At the r2SCAN meta-GGA level, tetragonal InHfZn (I4mm) shows a ρph(300 K) in the ab plane of 15.83 micro-ohm cm, a phonon-induced electrical resistivity in the c direction at 300 K of 47.74 micro-ohm cm, a λep of 0.443 and a mean free path le of conduction electrons at 300 K of 6.773 nm.
According to r2SCAN+D3(BJ), monoclinic Sr₂Sc₂O₅ (C2/m) has an average ε∞ of 3.730 and an orientationally averaged refractive index in the long-wavelength limit of 1.931.
At the DFT (PBEsol) level, ZrO2 (P42/nmc) (+2% uniaxial strain along [100]) shows a lowest zone-centre optic mode frequency (negative when imaginary) of 53.01 1/cm, a direction-averaged lattice contribution to the thermal conductivity at 300 K of 4.431 W m⁻¹ K⁻¹, a 300 K lattice thermal conductivity (LTC) transverse to the c axis of 4.976 W m⁻¹ K⁻¹, a κL along the c axis at 300 K of 3.344 W m⁻¹ K⁻¹ and a mean κ_lat of the monoisotopic crystal at T = 300 K of 4.443 W m⁻¹ K⁻¹. As measured, unstrained ZrO2 (tetragonal, P42/nmc) has a thermal conductivity of 3 W/(m K) (ceramic, yttria-stabilised (Y-TZP)) and a thermal conductivity of 2.5 W/(m K) (ceramic, 293 K, Y2O3-stabilised (Y-TZP)).
At the r2SCAN+rVV10 level, tetragonal MgCoGe (P4/nmm) (ε_biax = +0.75% in the (001) plane) shows a density of states within about 0.2 eV of the Fermi energy of 0.510 states/eV per atom, an elastic strain energy of 1.191 meV/atom and an average in-plane normal stress (+ tensile, − compressive) of 1.505 GPa.
According to DFT-LDA, tetragonal MgSc₂Pd₃ (P4/mmm) has a density of states within about 0.2 eV of the Fermi energy of 0.522 states/eV per atom.
According to DFT (PBEsol), monoclinic ZnCdO₄ (P2₁/c) has an average volume per atom of 10.9 Å^3/atom.
At the DFT (PBEsol) level, triclinic Ga₃Bi₃Te₄Se₂ (P-1) shows a Hill shear modulus of 27.43 GPa, a Young's modulus (Voigt–Reuss–Hill average) of 66.92 GPa, a highest Γ-point phonon frequency of the simulation cell of 125.5 1/cm, a mixing energy relative to GaBiTe₂ and GaBiSe₂ in the R-3m structure of 12.58 meV/atom, a Poisson's ratio (Hill) of 0.220 and a vL (polycrystal) of 3.210 km s⁻¹.
According to r2SCAN+D3(BJ), TaAsO5 (P4/nmm) has an average electron effective mass of 0.89 m₀.
According to r2SCAN meta-GGA, tetragonal FePt₂Ni (P4/mmm) has a theoretical bandgap of 0.00 eV.
According to r2SCAN meta-GGA, monoclinic MgPbCdSnTe₄ (P2/m) has a lowest zone-centre optic mode frequency (negative when imaginary) of 30.68 1/cm.
According to r2SCAN+D3(BJ)-ATM, monoclinic In₃AlPAs₃ (Cm) has a theoretical Eg (direct) of 0.830 eV.
According to HSE06 hybrid DFT, tetragonal IrAgCu₂ (P4/mmm) (at 10 gigapascals) has an average volume per atom of 13.1 Å^3/atom.